| crystal | system | method | remark | result |
|---|---|---|---|---|
| clean Si(001)-2×1 | band of the As-H stretch of AsH2 bonded to Si (the higher in wavenumber of 2 such; one mode per cell) at the reacting site after the step AsH3(g) → AsH2* + H* (at the two atoms of one dimer (bare Si and bare C)), 2.4 nm² cell | GGA-PBEsol | not checked against measurements; the product may have lower forms; rough, from few k-points | in-plane IR intensity per cell (x + y) 27 km/mol |
| clean Ru(0001) | band of the N-C stretch of CH3 bonded to N (one mode per cell) at the reacting site after the step NMe2* → NMe* + CH3* (earlier: NMe2 is adsorbed alone), simulation cell of 1.0 nm² | rev-vdW-DF2 | not checked against measurements; the product may have lower forms | integrated IR absorption intensity per cell, polarised along the surface normal 5.9 km/mol |
| α-cristobalite SiO2(101) surface with 4.9 single silanol groups per nm² | band of the N-C stretch of CH2 bonded to C and N (mixed with the N-C stretch of CH3 bonded to N; one mode per cell) at the reacting site before the step O-Hf(NEtMe)(OH)2* + H2O → O-Hf(OH)3* + HNEtMe (earlier: Hf(NEtMe)4 binds at O-H and loses NEtMe as HNEtMe, then H2O replaces the grafted group's NEtMe with OH, releasing HNEtMe (twice)), simulation cell of 1.6 nm² | GGA-PBEsol | not checked against measurements | integrated IR absorption intensity per cell, polarised along the surface normal 7.5 km/mol |
| hydroxylated monoclinic HfO2(-111), with 2.3 terminal OH and 2.3 bridging OH per nm² | band of the Hf-O stretch of O bonded to Hf and Mo (mixed with the skeletal bend at Mo bonded to four F and three O; symmetric Mo-F stretch of F bonded to Hf and Mo; one mode per cell) at the reacting site after the step O-MoF5* + H2O → O-MoF4(OH)* + HF (earlier: MoF6 binds at O-H and loses F as HF), 1.3 nm² cell | r2SCAN+rVV10 | not checked against measurements; other bonds also changed, which the equation doesn't show; the product may have lower forms; less sure, as it couples to atoms that were held | integrated IR absorption intensity per cell, polarised along the surface normal 25 km/mol |
| hydroxyl-terminated α-Al2O3(0001) (15.3 μ-OH/nm²) | band of the O-H stretch of weakly hydrogen-bonded OH bonded to two Al (2 modes per cell) at the reacting site before the step O-H* + (O)2MoF4* → (O)3MoF3* + HF (earlier: MoF6 binds at O-H and loses F as HF, then the grafted group loses F as HF to another O-H), simulation cell of 1.4 nm² | GGA-PBEsol | not checked against measurements | integrated IR absorption intensity per cell, polarised along the surface normal 40 km/mol |
| β-Si3N4(0001) with 6.0 OH and 6.0 NH per nm² | band of the O-H stretch of hydrogen-bonded OH bonded to Si (the lower in wavenumber of 2 such; one mode per cell) at the reacting site after the step O-H* + Hf(NMe2)4 → O-Hf(NMe2)3* + HNMe2, 1.5 nm² cell | r2SCAN+rVV10 | not checked against measurements; the product may have lower forms | integrated IR absorption intensity per cell, polarised along the surface normal 4.6 km/mol |
| bare Mo(110) | band of the C-O stretch of O bonded to C and two Mo (the highest in wavenumber of 3 such; one mode per cell) at the reacting site after the step Ru(dmbd)(CO)3 → Ru(dmbd)(CO)2* + CO* (dmbd = 2,3-dimethylbutadiene), 1.1 nm² cell | GGA-PBEsol | not checked against measurements; the product may have lower forms | integrated IR absorption intensity per cell, polarised along the surface normal 10 km/mol |
| amorphous InGaZnO4 surface model (OH coverage = 6.9 nm⁻²) | band of the C-N stretch of NH bonded to C and Si (mixed with the rock of CH3 bonded to C; Si-N stretch of NH bonded to C and Si; one mode per cell) at the reacting site before the step O-SiH2(NHtBu)* + H2O → O-SiH2(OH)* + tBuNH2 (earlier: SiH2(NHtBu)2 binds at O-H and loses NHtBu as tBuNH2), simulation cell of 1.2 nm² | GGA-PBEsol | not checked against measurements; one small patch, and a learned potential made the glass; rough, from few k-points | in-plane IR intensity per cell (x + y) 99 km/mol |